First-principles data

Cl at the (11-21)[1-100] symmetric tilt grain boundary in hcp Ru, substituting for Ru, 4.77 solute atoms per nm² | PBEsol + Landauer transport (remark: the same calculation in r2SCAN missed its lab check on pure metals' clean boundaries; the solute changed the boundary's structure) | solute-induced increase in specific grain boundary resistance: 0.238 fΩ m² | resistance–area product (RA): 0.636 fΩ m² | ⟨R⟩, average electron reflection probability: 49.9 % | specific Landauer conductance (per unit area): 0.7841 ×10¹⁵ S/m²
B segregated at the fcc Cu Σ5 (310)[001] symmetric tilt GB, interstitial, 1.24 solute atoms per nm² | PBEsol + Landauer transport (remark: the same calculation in r2SCAN missed its lab check on pure metals' clean boundaries; may not be converged) | solute-induced increase in specific grain boundary resistance: 0.018 fΩ m² | resistance–area product (RA): 0.169 fΩ m² | ⟨R⟩, average electron reflection probability: 16.3 % | specific Landauer conductance (per unit area): 0.9610 ×10¹⁵ S/m²
S at the Σ9 (114)[1-10] symmetric tilt grain boundary in bcc Mo, interstitial, 2.37 solute atoms per nm² | r²SCAN + Landauer transport (remark: this method missed its lab check on pure metals' clean boundaries; may not be converged) | solute-induced increase in specific grain boundary resistance: 0.136 fΩ m² | resistance–area product (RA): 1.03 fΩ m² | ⟨R⟩, average electron reflection probability: 55.8 % | specific Landauer conductance (per unit area): 0.5433 ×10¹⁵ S/m²
C at an asymmetric GB (Σ75, 52.2°, (3 -4 0)/(2 -11 10)) in NiAl (CsCl prototype), lowest arrangement found, 3.25 solute atoms per nm² | PBEsol + Landauer transport (remark: the same calculation in r2SCAN missed its lab check on pure metals' clean boundaries; the solute changed the boundary's structure; may not be converged) | solute-induced increase in specific grain boundary resistance: 0.125 fΩ m² | resistance–area product (RA): 0.814 fΩ m² | 1 − T̄ for electrons incident from the (3 -4 0) grain (T̄ = mean transmission probability): 45.5 % | 1 − T̄ for electrons incident from the (2 -11 10) grain (T̄ = mean transmission probability): 45.9 % | specific Landauer conductance (per unit area): 0.5615 ×10¹⁵ S/m²